First-principles data

| compound | space group | method | result |
|---|---|---|---|
| ZnPt₃B | R3̄m | DFT-r2SCAN | phonon-limited resistivity at 300 K along the best direction in r2SCAN 20.71 μΩ cm |
| PdP3 | Im-3 | DFT-r2SCAN | phonon-limited resistivity at 300 K along the best direction in r2SCAN 92.11 μΩ cm; ratio of the highest to the lowest resistivity by direction in r2SCAN 1.00; phonon-limited resistivity at 77 K by Ziman's formula in r2SCAN 7.99 μΩ cm; rise of the phonon-limited resistivity with temperature at 300 K in r2SCAN 0.426 % per K; Drude lifetime of the electrons at 300 K in r2SCAN 8.3 fs; plasma energy in r2SCAN 2.53 eV |
| IrRuSc₂ | Fm3̄m | DFT-r2SCAN | phonon-limited resistivity at 300 K along the best direction in r2SCAN 3.54 μΩ cm |
| Ho4BBr5 | C2/m | DFT-r2SCAN | phonon-limited resistivity at 300 K along the best direction in r2SCAN 40.24 μΩ cm |
| Sc₃LiS₄ | Cmmm | DFT-r2SCAN | phonon-limited resistivity at 300 K along the best direction in r2SCAN 27.63 μΩ cm; ratio of the highest to the lowest resistivity by direction in r2SCAN 1.25; phonon-limited resistivity at 77 K by Ziman's formula in r2SCAN 3.83 μΩ cm; rise of the phonon-limited resistivity with temperature at 300 K in r2SCAN 0.377 % per K; Drude lifetime of the electrons at 300 K in r2SCAN 8.4 fs; plasma energy in r2SCAN 4.36 eV |
| Re₂PrSi₂ | Imma | DFT-r2SCAN | phonon-limited resistivity at 300 K along the best direction in r2SCAN 27.21 μΩ cm |
| Ti₂HfN₃ | Immm | DFT-r2SCAN | phonon-limited resistivity at 300 K along the best direction in r2SCAN 21.90 μΩ cm; ratio of the highest to the lowest resistivity by direction in r2SCAN 1.13; phonon-limited resistivity at 77 K by Ziman's formula in r2SCAN 2.50 μΩ cm; rise of the phonon-limited resistivity with temperature at 300 K in r2SCAN 0.408 % per K; Drude lifetime of the electrons at 300 K in r2SCAN 4.3 fs; plasma energy in r2SCAN 7.00 eV |
| Ti₂CaN₃ | P3̄m1 | DFT-r2SCAN | phonon-limited resistivity at 300 K along the best direction in r2SCAN 56.38 μΩ cm; ratio of the highest to the lowest resistivity by direction in r2SCAN 2.20; phonon-limited resistivity at 77 K by Ziman's formula in r2SCAN 6.47 μΩ cm; rise of the phonon-limited resistivity with temperature at 300 K in r2SCAN 0.421 % per K; Drude lifetime of the electrons at 300 K in r2SCAN 4.7 fs; plasma energy in r2SCAN 3.89 eV |
| Pu2C3-type Th₂C₃ | - | DFT-r2SCAN | phonon-limited resistivity at 300 K along the best direction in r2SCAN 128.22 μΩ cm |
| Zr₅ScN₆ | C2/m | DFT-r2SCAN | phonon-limited resistivity at 300 K along the best direction in r2SCAN 15.98 μΩ cm |
| TaHf₅C₆ | C2/m | DFT-r2SCAN | phonon-limited resistivity at 300 K along the best direction in r2SCAN 13.68 μΩ cm |
| ZrHf₂C₂ | C2/m | DFT-r2SCAN | phonon-limited resistivity at 300 K along the best direction in r2SCAN 17.30 μΩ cm; ratio of the highest to the lowest resistivity by direction in r2SCAN 1.81; phonon-limited resistivity at 77 K by Ziman's formula in r2SCAN 2.10 μΩ cm; rise of the phonon-limited resistivity with temperature at 300 K in r2SCAN 0.448 % per K; Drude lifetime of the electrons at 300 K in r2SCAN 17.8 fs; plasma energy in r2SCAN 3.65 eV |